formula, symmetry, method, result
CuSeS₃, "P1̄, No. 2", r2SCAN+rVV10, volume 21.2 Å³ per atom
W₄Sb₂Se₁₁, "P3, No. 143", optB86b-vdW, total magnetic moment per atom 0.00 Bohr magnetons per atom
Mn2Rh2S5, P63/mmc, r2SCAN+rVV10, volume 16.7 Å³ per atom
B2O2S, I41, HSE06, calculated band gap E_g 5.87 eV